Simulation summary

- TiAl$_2$SrO$_6$ (I$\bar{4}$2m, no. 121): AM05 (remark: doubtful: it includes the strain energy of another functional's geometry) formation energy from the elements -2.86 eV atom⁻¹
- CuSbSe$_2$O$_8$ (Pm, no. 6): GGA-PBEsol formation energy from the elements -0.68 eV atom⁻¹
- Pb$_3$Ge$_7$ (R3m, no. 160): PET-OMAD-S (machine-learned potential) formation energy from the elements 0.21 eV atom⁻¹
- AgCu2Sn (Pmm2): MACE-MPA-0 (machine-learned potential) formation energy from the elements 0.06 eV atom⁻¹
- ordered AuCl$_{0.5}$I$_{0.5}$ (Amm2, no. 38): r²SCAN (remark: doubtful: it includes the strain energy of another functional's geometry) formation energy from the elements 0.05 eV atom⁻¹
- Ti$_3$Lu$_4$O$_{12}$ (R$\bar{3}$, no. 148): SevenNet-0+D3(BJ) (machine-learned potential) formation energy from the elements -3.47 eV atom⁻¹
- WTeO6 (P21/c): GGA-PBEsol formation energy from the elements -1.55 eV atom⁻¹
- LaInSeTe (R3m): GGA-PBE formation energy from the elements -1.26 eV atom⁻¹
- PdSr$_4$O$_6$ (R$\bar{3}$c, no. 167): MACE-MPA-0 (machine-learned potential) formation energy from the elements -2.34 eV atom⁻¹
- ordered Cd$_{0.5}$Zn$_{0.5}$S (R$\bar{3}$m, no. 166): PET-OMAD-S (machine-learned potential) formation energy from the elements -0.54 eV atom⁻¹
- LiCl (P63mc): GGA-PBE formation energy from the elements -1.87 eV atom⁻¹; vs observed: LiCl (cubic, Fm-3m): formation enthalpy = -408.8 kJ/mol (298 K)
- HfSi$_3$O$_8$ (C222, no. 21): SevenNet-l3i5 (machine-learned potential) formation energy from the elements -2.66 eV atom⁻¹
- AgNa$_4$F$_3$Br$_2$ (Immm, no. 71): GGA-PBEsol formation energy from the elements -1.83 eV atom⁻¹
- ordered Cd$_{0.5}$Zn$_{0.5}$Se$_{0.5}$Te$_{0.25}$S$_{0.25}$ (P3, no. 143): PET-MAD-S 1.6+D3(BJ) (machine-learned potential) formation energy from the elements -0.74 eV atom⁻¹
- Nb$_2$TaN$_3$ (I4/mmm, no. 139): RPBE (remark: doubtful: it includes the strain energy of another functional's geometry) formation energy from the elements -0.95 eV atom⁻¹
- SnNi$_2$ (P6$_3$/mmc, no. 194): revTPSS formation energy from the elements -0.23 eV atom⁻¹